First-principles data

V3Pt on an O-terminated diamond (001) substrate was studied in r2SCAN, where its interfacial energy equals -2.65 J m-2.
monoclinic HfZrO4 (10-2) deposited on 1L-WSe2 was studied in r²SCAN+rVV10 (remark: this method missed its lab check), where its static ε_zz of the film (z along the normal) equals 20.8.
Within r2SCAN, TiC(111)/4H-SiC(000-1) contact with interfacial B_Si substitution (at a coverage of 3.05 × 10¹⁴ atoms cm⁻²) (remark: the cell has a built-in field; a lone dopant may differ; an idealized interface; this method failed its lab check on Si and Ge) is found to have an n-type SBH of 1.07 eV and a Φ_Bp of 1.53 eV.
Ni3P (110) deposited on RbHoS2 (10-14) was studied in r²SCAN+rVV10 with HSE06 band edges (remark: this method failed a lab check: a barrier's change between two metals on one substrate; 4f levels left out), where its E_c − E_F at the interface equals 1.19 eV and its E_F − E_v at the interface equals 1.96 eV.
Within HSE06 with spin–orbit coupling, the junction between In0.1875Al0.8125As0.625P0.375 and InGaP (62.5% In) on a (001) GaAs substrate is found to have a CBO (In0.625Ga0.375P relative to In0.1875Al0.8125As0.625P0.375) of -0.133 eV, a VBO (In0.1875Al0.8125As0.625P0.375 relative to In0.625Ga0.375P) of -0.134 eV, a calculated bandgap of In0.1875Al0.8125As0.625P0.375 of 2.012 eV and a calculated bandgap of In0.625Ga0.375P of 1.745 eV.
Within r²SCAN+rVV10, Cu (111)/TaSi2 (11−21) is found to have a reversible work per unit area to separate the interface into two free surfaces of 3.26 J m-2, an adhesion work (no more than twice the surface energy of the metal) of 3.26 J m-2, an equilibrium wetting angle θ_eq of 41 degrees and a metal–substrate distance of 1.85 Å.
Pb(111) on BaO(001) (rock salt structure) was studied in r²SCAN+rVV10 with HSE06 band edges, where its E_c − E_F at the interface equals 1.43 eV.
Within r2SCAN, Sc5Si3 on a Si (001) substrate, with Ag segregation is found to have an interfacial energy of 0.78 J m-2.
I4/mcm Hf2Si(211) on R-3m Ba2NF(10-14) was studied in r²SCAN+rVV10 with HSE06 band edges (remark: this method failed a lab check: a barrier's change between two metals on one substrate), where its E_c − E_F at the interface equals 0.03 eV and its E_F − E_v at the interface equals 1.81 eV.
Within r²SCAN+rVV10 with HSE06 band edges, Sr3Ti2O7 (001) with a SrBi2Ta2O9 (100) overlayer is found to have a VBO (SrBi2Ta2O9 relative to Sr3Ti2O7) of -0.61 eV and a CBO (SrBi2Ta2O9 relative to Sr3Ti2O7) of -0.33 eV.
Within HSE06 with spin–orbit coupling, the junction between InAs0.125P0.4375Sb0.4375 and AlAsSb (87.5% Sb) on a (001) GaSb substrate is found to have a CBO (AlAs0.125Sb0.875 relative to InAs0.125P0.4375Sb0.4375) of 0.954 eV, a VBO (InAs0.125P0.4375Sb0.4375 relative to AlAs0.125Sb0.875) of 0.141 eV, a calculated bandgap of InAs0.125P0.4375Sb0.4375 of 0.414 eV and a calculated bandgap of AlAs0.125Sb0.875 of 1.508 eV.
Within r²SCAN+rVV10, P63mc CdSe(10-10) on Cmcm Al2TiO5(011) is found to have a work per unit area to separate the interface into two free surfaces of 0.30 J m-2, a closest atomic contact across the interface of 2.47 Å and an interfacial dipole energy of 0.42 eV.